Simulation summary

[HSE06 hybrid DFT] W2RhAl (No. 139): lowest optical phonon at the zone centre (negative if imaginary) = 131.3 cm⁻¹
[GGA-PBEsol] AuInTe2 (P1), +1.6% biaxial strain in the (001) plane: lowest optical phonon at the zone centre (negative if imaginary) = 17.07 cm⁻¹
[GGA-PBEsol] AgCuMgSnTe4 (I-4): lowest optical phonon at the zone centre (negative if imaginary) = 33.91 cm⁻¹
[PET-OMat-S (machine-learned potential)] rock-salt VC, +3.38% [110]/[001] shear strain: lowest optical phonon at the zone centre (negative if imaginary) = 555.2 cm⁻¹
[HSE06+D3(BJ)] romarchite (SnO), uniaxial strain ∥ [110]: -1%: lowest optical phonon at the zone centre (negative if imaginary) = 120.6 cm⁻¹
[GGA-PBEsol] MnSnNi10 (No. 12): lowest optical phonon at the zone centre (negative if imaginary) = 108.9 cm⁻¹
[r2SCAN meta-GGA] Hg3Zn2STe4 (No. 8): lowest optical phonon at the zone centre (negative if imaginary) = 16.48 cm⁻¹
[GGA-PBEsol] NaMnSe2 (No. 119): lowest optical phonon at the zone centre (negative if imaginary) = 65.72 cm⁻¹